First-principles data

DFT (r2SCAN) run on B1 LuS finished: bulk modulus K = 111 GPa